| Crystal | Symmetry | Functional | Remark | Energy of mixing from Rb2ZrClBr5 and Rb2ZrClI5 in the I4mm structure [meV/atom] |
|---|---|---|---|---|
| Rb₂ZrClI₄Br | I4mm, no. 107 | HSE06 hybrid DFT | doubtful: the cell and its end members may not have kept one structure | -1.880 |